Computed values

- AsB3PSb (Cm, no. 8), (010) surface plane, 8.5 Å film: PBEsol+D3(BJ) (remark: doubtful: it includes the strain energy of another functional's geometry) surface energy 2.00 J/m²
- Sr2Zn3 (Cmce, no. 64), (110) surface plane, 5.0 Å film: PBEsol surface energy 0.62 J/m²
- CaNi4Sn2 (I4/mcm, no. 140), (101) surface plane, 8.1 Å film: CHGNet 0.3.0 (machine-learned potential) surface energy 0.92 J/m²
- GaPt4Sc5 (P4/mmm, no. 123), (110) surface plane, 9.3 Å film: PET-MAD-S 1.6 (machine-learned potential) surface energy 1.17 J/m²
- MgRu2Sn2 (P4/mbm), (100) surface, 3.7 Å film: HSE06 (remark: doubtful: it includes the strain energy of another functional's geometry) surface energy 1.85 J/m²
- Cl2CuFRb (I4/mcm, no. 140), (100) surface plane, 7.3 Å film: HSE12s (remark: doubtful: it includes the strain energy of another functional's geometry) surface energy 0.17 J/m²
- Ca6ZnGa (I4/mmm), (100) surface, 5.2 Å film: PBEsol surface energy 0.59 J/m²
- MnRu2Sn (Fm-3m, no. 225), (110) surface plane, 4.3 Å film: SevenNet-0 (machine-learned potential) (remark: not the ground state) surface energy 1.66 J/m²